{"formula": "TaN", "sg": "P6̄m2, #187", "case": "In_Ta", "xc": "r²SCAN", "Bader charge of In [e]": 1.16, "magnetic moment of In [μB]": 0, "shortest In-N distance [Å]": 2.35, "shortest In-Ta distance [Å]": 2.90}